Calculated properties

Formula, Space group, Theory, Density of states within about 0.4 eV of the Fermi level [states/eV per atom]
Hf3As4, I-43d, HSE06, 0.114